r²SCAN with spin–orbit coupling gives tetragonal Ca<sub>4</sub>AsSe<sub>2</sub>Cl in I4/mmm a r2SCAN gap with the coupling of 1.70 eV.
r²SCAN with spin–orbit coupling gives orthorhombic calcium orthostannate in Pccn a r2SCAN gap with the coupling of 3.80 eV. When Ca2SnO4 (Pbam) is measured, the band gap is 5.05 eV.
r²SCAN with spin–orbit coupling gives rhombohedral TlCsIBr in R3m a r2SCAN gap with the coupling of 3.14 eV.
r²SCAN with spin–orbit coupling gives rhombohedral silica in R-3 a r2SCAN gap with the coupling of 6.44 eV. Experimentally, SiO2 (phase not stated) has a band gap of 9.0 eV (300 K).
r²SCAN with spin–orbit coupling predicts that monoclinic SnSrBr<sub>4</sub> in P2/m has a r2SCAN gap with the coupling of 2.80 eV.
r²SCAN with spin–orbit coupling predicts that Li6OF4 in Cmcm has a r2SCAN gap with the coupling of 5.15 eV.
r²SCAN with spin–orbit coupling predicts that orthorhombic RhCa<sub>2</sub>NaO<sub>4</sub> in Cmmm has a r2SCAN gap with the coupling of 1.31 eV.
r²SCAN with spin–orbit coupling gives orthorhombic RbTeF<sub>5</sub> in Pnma a r2SCAN gap with the coupling of 5.61 eV.
r²SCAN with spin–orbit coupling gives Cs4NaHf3H2F19 in P21/m a r2SCAN gap with the coupling of 7.85 eV.
r²SCAN with spin–orbit coupling gives trigonal HgTlCsCl<sub>6</sub> in P312 a r2SCAN gap with the coupling of 2.55 eV.
r²SCAN with spin–orbit coupling predicts that Tl3Mg2ZnF9 in P-3m1 has a r2SCAN gap with the coupling of 4.31 eV.
r²SCAN with spin–orbit coupling predicts that orthorhombic InSe<sub>2</sub>O<sub>5</sub>F in C222<sub>1</sub> has a r2SCAN gap with the coupling of 3.81 eV.
r²SCAN with spin–orbit coupling gives monoclinic C<sub>2</sub>H<sub>6</sub>BaN<sub>8</sub>O<sub>4</sub> in C2/c a r2SCAN gap with the coupling of 4.09 eV.
r²SCAN with spin–orbit coupling predicts that Tl2HgSiS4 in I-42m has a r2SCAN gap with the coupling of 1.20 eV.
r²SCAN with spin–orbit coupling gives CaGe(SO4)3 in R3c a r2SCAN gap with the coupling of 3.48 eV.
r²SCAN with spin–orbit coupling predicts that trigonal Hg<sub>2</sub>MgRb<sub>3</sub>F<sub>9</sub> in P-3m1 has a r2SCAN gap with the coupling of 2.43 eV.
r²SCAN with spin–orbit coupling predicts that monoclinic Tl<sub>2</sub>SHCl in P2<sub>1</sub>/m has a r2SCAN gap with the coupling of 1.89 eV.
r²SCAN with spin–orbit coupling predicts that P2O3 in P21/c has a r2SCAN gap with the coupling of 3.84 eV.
r²SCAN with spin–orbit coupling predicts that rhombohedral ZnK2Rb2Sb2 in R-3m, no. 166 has a r2SCAN gap with the coupling of 1.12 eV.
r²SCAN with spin–orbit coupling predicts that monoclinic Rb<sub>2</sub>H<sub>2</sub>TeSe in Pm has a r2SCAN gap with the coupling of 2.86 eV.
r²SCAN with spin–orbit coupling predicts that tetragonal Y<sub>2</sub>VO<sub>8</sub>P in I-4m2 has a r2SCAN gap with the coupling of 3.43 eV.
r²SCAN with spin–orbit coupling predicts that orthorhombic AgYSe<sub>2</sub> in P2<sub>1</sub>2<sub>1</sub>2<sub>1</sub> has a r2SCAN gap with the coupling of 1.57 eV.
r²SCAN with spin–orbit coupling gives monoclinic AsTeS<sub>3</sub> in P2<sub>1</sub>/c a r2SCAN gap with the coupling of 0.22 eV.
r²SCAN with spin–orbit coupling predicts that trigonal Ca<sub>2</sub>H<sub>3</sub>Br in P-3m1 has a r2SCAN gap with the coupling of 2.10 eV.